{"formula": "NiCo5Ge3Si3", "sg": "Imm2", "xc": "PBEsol", "formation energy [eV per atom]": -0.28}